Calculated properties

HSE06+D3(BJ) gives hexagonal SnS$_{2}$ (stannic sulfide) (P$\bar{6}$m2) an E$_{onset}$ (α = 10 μm⁻¹) of 3.196 eV, a R(589 nm) of 21.35 %, an index of refraction at 589 nm of 2.717, an optical extinction coefficient at a wavelength of 589 nm of 0.028, an index of refraction at 193 nm of 2.943 and an optical extinction coefficient at a wavelength of 193 nm of 2.210. Measurements on SnS2 (P-3m1) find a refractive index of 2.16 (at 589 nm, least principal value).
PET-OMat-S (machine-learned potential) gives Zr5Al2Ge3 (R-3m) a polycrystalline shear modulus in the Voigt-Reuss-Hill approximation of 29.04 GPa, an aggregate Young's modulus Y (VRH) of 78.72 GPa, an elastic stiffness constant C$_{11}$ of 103.4 GPa, an elastic stiffness constant C$_{12}$ of 77.89 GPa, an elastic stiffness constant C$_{13}$ of 80.81 GPa and an elastic stiffness constant C$_{33}$ of 143.8 GPa.
r2SCAN predicts that Sr4Ag3Sn (Pmm2) has a V/N of 32.7 Å3/atom.
HSE06 gives tetragonal intermetallic YbMn$_{2}$Pb$_{2}$ (I4/mmm) (remark: not the ground state; 4f moments left out) a magnetic moment per atom of 1.59 μ_B/atom.
PET-OMat-S (machine-learned potential) predicts that cubic intermetallic CrAu$_{3}$ (Pm$\bar{3}$m) (-1% biaxial strain in the (001) plane) has an energy relative to the unstrained structure of 0.803 meV atom⁻¹ and a mean in-plane stress σ$_{∥}$ (positive = tensile) of -0.735 GPa.
TM gives Al5InP2As4 (P3m1) (+2% uniaxial strain along [1-100]) an electron band mass of 0.34 mₑ.
SevenNet-0 (machine-learned potential) predicts that Mg7Zn (P-6m2) (+1% uniaxial strain along [1-100]) has a V/N of 21.8 Å3/atom.
MACE-MPA-0 (machine-learned potential) gives rhombohedral Zn$_{2}$V$_{3}$MnO$_{8}$ (zinc vanadium manganese oxide) (R$\bar{3}$m) (+1.5% biaxial strain in the (0001) plane) an energy relative to the unstrained structure of 4.053 meV atom⁻¹ and a mean in-plane stress σ$_{∥}$ (positive = tensile) of 3.803 GPa.
r2SCAN+D3(BJ) predicts that monoclinic AgAuCl$_{4}$ (silver tetrachloroaurate) (C2/m) has a formation energy of -0.51 eV per atom.
PET-OMAD-S+D3(BJ) (machine-learned potential) predicts that rhombohedral Ag$_{2}$TeCl$_{6}$ (R$\bar{3}$) (+1% biaxial strain in the (11-20) plane, other dimensions held) has an energy relative to the unstrained structure of 0.634 meV atom⁻¹ and a mean in-plane stress σ$_{∥}$ (positive = tensile) of 0.435 GPa.
LDA gives AlMo3 (Immm) an average DOS within approximately ±0.2 eV of the Fermi level of 0.731 states/eV per atom and a mean carrier speed at the Fermi energy of 3.912 10⁵ m/s.
rev-vdW-DF2 gives orthorhombic intermetallic BaCu$_{2}$Bi$_{4}$ (Cmmm) a V/N of 28.1 Å3/atom.